Task: estimate the linear response in r2SCAN result for Hf<sub>4</sub>N<sub>3</sub> (R-3m).
Answer: electron-phonon coupling λ 0.55

Task: estimate the linear response in PBEsol result for V<sub>2</sub>RuN (P6<sub>3</sub>/mmc).
Answer: electron-phonon coupling λ 0.45

Q: What does linear response in r2SCAN give for KBa<sub>2</sub>Nb<sub>3</sub>O<sub>9</sub> (P-3m1)?
A: The electron-phonon coupling λ is 0.20.

Q: What does linear response in PBEsol give for LaZn<sub>2</sub> (Imma)?
A: The electron-phonon coupling λ is 0.799.

Task: estimate the linear response in r2SCAN result for Dy<sub>2</sub>MgSi<sub>2</sub> (P4/mbm).
Answer: electron-phonon coupling λ 0.22

Task: estimate the linear response in r2SCAN result for HfZrMo<sub>4</sub> (F-43m).
Answer: electron-phonon coupling λ 0.28

Task: estimate the linear response in PBEsol result for CaBe2Ge2-type SmNi₂As₂.
Answer: electron-phonon coupling λ 0.38

Task: estimate the linear response in r2SCAN result for Y<sub>4</sub>P<sub>3</sub> (R-3m).
Answer: electron-phonon coupling λ 0.15